DFT results

| Formula | Space group | Theory | Result |
|---|---|---|---|
| La4Ni2Zn3 | C2/m | r2SCAN | mean atoms-in-molecules (AIM) charge on La 0.94 e; mean atoms-in-molecules (AIM) charge on Ni -1.00 e; mean atoms-in-molecules (AIM) charge on Zn -0.59 e |
| TlBeCl3 | C2/m | r2SCAN+rVV10 | mean atoms-in-molecules (AIM) charge on Tl 0.79 e; mean atoms-in-molecules (AIM) charge on Be 1.72 e; mean atoms-in-molecules (AIM) charge on Cl -0.84 e |
| C22H17P | P21 | r2SCAN+rVV10 | mean atoms-in-molecules (AIM) charge on C -0.12 e; mean atoms-in-molecules (AIM) charge on H 0.05 e; mean atoms-in-molecules (AIM) charge on P 1.74 e |
| Sc2Rh3Ge5 | Cmc21 | r2SCAN | mean atoms-in-molecules (AIM) charge on Sc 1.59 e; mean atoms-in-molecules (AIM) charge on Rh -0.97 e; mean atoms-in-molecules (AIM) charge on Ge -0.06 e |
| Nb6Ru2Al | C2/m | r2SCAN | mean atoms-in-molecules (AIM) charge on Nb 0.37 e; mean atoms-in-molecules (AIM) charge on Ru -1.50 e; mean atoms-in-molecules (AIM) charge on Al 0.79 e |
| La2Au | I4/mcm | r2SCAN | mean atoms-in-molecules (AIM) charge on La 0.83 e; mean atoms-in-molecules (AIM) charge on Au -1.67 e |
| TiCuZn6 | Amm2 | r2SCAN | mean atoms-in-molecules (AIM) charge on Ti 1.23 e; mean atoms-in-molecules (AIM) charge on Cu -0.14 e; mean atoms-in-molecules (AIM) charge on Zn -0.18 e |
| alpha-Mn2V2O7 | P-1 | r2SCAN+U | mean atoms-in-molecules (AIM) charge on Mn 1.64 e; mean atoms-in-molecules (AIM) charge on V 2.30 e; mean atoms-in-molecules (AIM) charge on O -1.13 e |
| Hf3Ge | P42/n | r2SCAN | mean atoms-in-molecules (AIM) charge on Hf 0.69 e; mean atoms-in-molecules (AIM) charge on Ge -2.08 e |
| CsCo(SeO4)2 | P-1 | r2SCAN+U | mean atoms-in-molecules (AIM) charge on Cs 0.92 e; mean atoms-in-molecules (AIM) charge on Co 1.87 e; mean atoms-in-molecules (AIM) charge on Se 2.98 e; mean atoms-in-molecules (AIM) charge on O -1.10 e |
| Y8Co | P-62m | r2SCAN | mean atoms-in-molecules (AIM) charge on Y 0.29 e; mean atoms-in-molecules (AIM) charge on Co -2.34 e |
| Pt3Ge4 | R-3m | r2SCAN | mean atoms-in-molecules (AIM) charge on Pt -0.80 e; mean atoms-in-molecules (AIM) charge on Ge 0.60 e |
| K3LiSiO4 | P21/c | r2SCAN | mean atoms-in-molecules (AIM) charge on K 0.84 e; mean atoms-in-molecules (AIM) charge on Li 0.88 e; mean atoms-in-molecules (AIM) charge on Si 3.27 e; mean atoms-in-molecules (AIM) charge on O -1.67 e |
| Al2SiO | I-42d | r2SCAN | mean atoms-in-molecules (AIM) charge on Al 2.11 e; mean atoms-in-molecules (AIM) charge on Si -2.30 e; mean atoms-in-molecules (AIM) charge on O -1.92 e |
| YCo2NiB | P4/mmm | r2SCAN | mean atoms-in-molecules (AIM) charge on Y 1.63 e; mean atoms-in-molecules (AIM) charge on Co -0.27 e; mean atoms-in-molecules (AIM) charge on Ni -0.41 e; mean atoms-in-molecules (AIM) charge on B -0.68 e |
| BaPr2Ti3O10 | Cmcm | r2SCAN | mean atoms-in-molecules (AIM) charge on Ba 1.63 e; mean atoms-in-molecules (AIM) charge on Pr 2.24 e; mean atoms-in-molecules (AIM) charge on Ti 2.31 e; mean atoms-in-molecules (AIM) charge on O -1.31 e |
| TiAl3-type Pd3Tl | I4/mmm | r2SCAN | mean atoms-in-molecules (AIM) charge on Pd -0.15 e; mean atoms-in-molecules (AIM) charge on Tl 0.44 e |
| VNi6Ir2 | C2/m | r2SCAN | mean atoms-in-molecules (AIM) charge on V 1.28 e; mean atoms-in-molecules (AIM) charge on Ni 0.02 e; mean atoms-in-molecules (AIM) charge on Ir -0.70 e |
| ThZn3Ga | I4mm | r2SCAN | mean atoms-in-molecules (AIM) charge on Th 1.68 e; mean atoms-in-molecules (AIM) charge on Zn -0.34 e; mean atoms-in-molecules (AIM) charge on Ga -0.65 e |
| InAlSb2 | P-4m2 | r2SCAN+rVV10 | mean atoms-in-molecules (AIM) charge on In 0.52 e; mean atoms-in-molecules (AIM) charge on Al 1.78 e; mean atoms-in-molecules (AIM) charge on Sb -1.15 e |
| SrPt3Si | C2/m | r2SCAN | mean atoms-in-molecules (AIM) charge on Sr 1.41 e; mean atoms-in-molecules (AIM) charge on Pt -0.94 e; mean atoms-in-molecules (AIM) charge on Si 1.43 e |
| BaYSi4N7 | P63mc | r2SCAN | mean atoms-in-molecules (AIM) charge on Ba 1.48 e; mean atoms-in-molecules (AIM) charge on Y 2.17 e; mean atoms-in-molecules (AIM) charge on Si 3.13 e; mean atoms-in-molecules (AIM) charge on N -2.31 e |
| orthorhombic ZnSiN2 | Pna21 | r2SCAN | mean atoms-in-molecules (AIM) charge on Zn 1.14 e; mean atoms-in-molecules (AIM) charge on Si 3.18 e; mean atoms-in-molecules (AIM) charge on N -2.16 e |
| BaSr7Ti8O24 | Pm-3m | r2SCAN | mean atoms-in-molecules (AIM) charge on Ba 1.56 e; mean atoms-in-molecules (AIM) charge on Sr 1.63 e; mean atoms-in-molecules (AIM) charge on Ti 2.34 e; mean atoms-in-molecules (AIM) charge on O -1.32 e |